- Cu2CdSiSeS3 [Cm]: r²SCAN (remark: signs depend on the cell's orientation) e31 component of the piezoelectric stress tensor 0.19 C m⁻², e32 component of the piezoelectric stress tensor -0.13 C m⁻², e33 component of the piezoelectric stress tensor 0.08 C m⁻², e35 component of the piezoelectric stress tensor -0.01 C m⁻²
- triclinic NiCoV₄O₁₂ [P1]: r2SCAN+U and HSE06 (remark: signs depend on the cell's orientation) e31 component of the piezoelectric stress tensor 0.01 C m⁻², e32 component of the piezoelectric stress tensor 0.00 C m⁻², e33 component of the piezoelectric stress tensor -0.01 C m⁻², e34 component of the piezoelectric stress tensor 0.00 C m⁻², e35 component of the piezoelectric stress tensor 0.01 C m⁻², e36 component of the piezoelectric stress tensor 0.00 C m⁻²
- GeSiO4 [I-4]: r²SCAN (remark: signs depend on the cell's orientation) e14 component of the piezoelectric stress tensor 0.07 C m⁻², e15 component of the piezoelectric stress tensor -0.01 C m⁻², e31 component of the piezoelectric stress tensor -0.12 C m⁻², e36 component of the piezoelectric stress tensor 0.31 C m⁻²
- cubic LiGaRh₄O₈ [F4̄3m]: r²SCAN (remark: signs depend on the cell's orientation) e14 component of the piezoelectric stress tensor -0.04 C m⁻²
- orthorhombic CrHPO₃·2H₂O [P2₁2₁2₁]: r2SCAN+U and HSE06 (remark: signs depend on the cell's orientation) e14 component of the piezoelectric stress tensor 0.01 C m⁻², e25 component of the piezoelectric stress tensor 0.00 C m⁻², e36 component of the piezoelectric stress tensor -0.24 C m⁻²
- AuF4 [Fdd2]: r2SCAN and HSE06 (remark: signs depend on the cell's orientation) e15 component of the piezoelectric stress tensor 0.02 C m⁻², e24 component of the piezoelectric stress tensor 0.04 C m⁻², e31 component of the piezoelectric stress tensor -0.12 C m⁻², e32 component of the piezoelectric stress tensor -0.14 C m⁻², e33 component of the piezoelectric stress tensor -0.17 C m⁻²
- orthorhombic La₃SiO₂N₃ [Fmm2]: r²SCAN (remark: signs depend on the cell's orientation) e15 component of the piezoelectric stress tensor 0.05 C m⁻², e24 component of the piezoelectric stress tensor -1.69 C m⁻², e31 component of the piezoelectric stress tensor -0.82 C m⁻², e32 component of the piezoelectric stress tensor -0.97 C m⁻², e33 component of the piezoelectric stress tensor -1.98 C m⁻²
- CaY3Ti4O12 [P1]: r2SCAN+U and HSE06 (remark: signs depend on the cell's orientation) e21 component of the piezoelectric stress tensor -0.11 C m⁻², e22 component of the piezoelectric stress tensor 0.07 C m⁻², e23 component of the piezoelectric stress tensor -0.16 C m⁻², e24 component of the piezoelectric stress tensor -0.05 C m⁻², e25 component of the piezoelectric stress tensor 0.04 C m⁻², e26 component of the piezoelectric stress tensor -0.21 C m⁻²
- monoclinic NaZn(CO₃)(OH) [Pc]: r²SCAN (remark: signs depend on the cell's orientation) e11 component of the piezoelectric stress tensor 0.09 C m⁻², e12 component of the piezoelectric stress tensor 0.26 C m⁻², e13 component of the piezoelectric stress tensor -0.39 C m⁻², e15 component of the piezoelectric stress tensor 0.13 C m⁻², e24 component of the piezoelectric stress tensor -0.17 C m⁻², e26 component of the piezoelectric stress tensor 0.19 C m⁻²
- monoclinic AsS₂ [P2₁]: r2SCAN+rVV10 and r2SCAN (remark: signs depend on the cell's orientation) e14 component of the piezoelectric stress tensor 0.01 C m⁻², e16 component of the piezoelectric stress tensor 0.00 C m⁻², e21 component of the piezoelectric stress tensor 0.03 C m⁻², e22 component of the piezoelectric stress tensor -0.10 C m⁻², e23 component of the piezoelectric stress tensor -0.03 C m⁻², e25 component of the piezoelectric stress tensor -0.01 C m⁻²
- tetragonal In₂TeSe₂ [I4₁md]: r2SCAN+rVV10 and r2SCAN (remark: signs depend on the cell's orientation) e15 component of the piezoelectric stress tensor -0.11 C m⁻², e31 component of the piezoelectric stress tensor -0.13 C m⁻², e33 component of the piezoelectric stress tensor 0.13 C m⁻²
- trigonal TlMnAs₃S₆ [P31c]: r2SCAN and PBEsol+U (remark: signs depend on the cell's orientation) e11 component of the piezoelectric stress tensor 0.07 C m⁻², e15 component of the piezoelectric stress tensor 0.02 C m⁻², e31 component of the piezoelectric stress tensor 0.06 C m⁻², e33 component of the piezoelectric stress tensor 0.62 C m⁻²
- triclinic Mg₂MnMoO₆ [P1]: r2SCAN+U and HSE06 (remark: signs depend on the cell's orientation) e31 component of the piezoelectric stress tensor 0.03 C m⁻², e32 component of the piezoelectric stress tensor 0.05 C m⁻², e33 component of the piezoelectric stress tensor 0.70 C m⁻², e34 component of the piezoelectric stress tensor -0.26 C m⁻², e35 component of the piezoelectric stress tensor 0.02 C m⁻², e36 component of the piezoelectric stress tensor 0.06 C m⁻²
- rhombohedral ZnInAsTe [R3m]: r2SCAN+rVV10 and r2SCAN (remark: signs depend on the cell's orientation) e15 component of the piezoelectric stress tensor 0.04 C m⁻², e22 component of the piezoelectric stress tensor 0.04 C m⁻², e31 component of the piezoelectric stress tensor -0.02 C m⁻², e33 component of the piezoelectric stress tensor -0.09 C m⁻²
- monoclinic Pb₃Zr₂TiO₉ [Cm]: r²SCAN (remark: signs depend on the cell's orientation) e11 component of the piezoelectric stress tensor -6.50 C m⁻², e12 component of the piezoelectric stress tensor -1.97 C m⁻², e13 component of the piezoelectric stress tensor 3.59 C m⁻², e15 component of the piezoelectric stress tensor 3.05 C m⁻², e24 component of the piezoelectric stress tensor 2.91 C m⁻², e26 component of the piezoelectric stress tensor -3.23 C m⁻²
- BaLaCuO4 [I4mm]: r2SCAN and HSE06 (remark: signs depend on the cell's orientation) e15 component of the piezoelectric stress tensor 0.48 C m⁻², e31 component of the piezoelectric stress tensor 0.13 C m⁻², e33 component of the piezoelectric stress tensor 1.98 C m⁻²